crystal & system & functional & remark & segregation energy from its most stable site in bulk Cu (negative if bound) (most stable site) [eV] \\
\hline
Mg at the Σ7 (321)[-111] symmetric tilt grain boundary in fcc Cu & 1.05 solute atoms per nm² & DFT-PBEsol & the same calculation in r2SCAN missed its lab check & -0.68 \\